First-principles data

HSE06 hybrid DFT predicts that interstitial C close to the interface of a nitrided SiO₂ layer on 4H-SiC(112̄0) (0.1 Å into the amorphous SiO2 from interface 2, bonded to 1 H + 1 N + 1 Si at charge +2, bonded to 1 O + 2 Si at charge -2) (remark: one site in one model; includes a wider rearrangement of the stack; its rebonding leaves an atom further out short of a bond; the defect moves or rebonds away from this site; this method missed its lab check) has a disproportionation energy U_eff for 2 D^q → D^(q+1) + D^(q−1), q = 0 of 3.72 eV.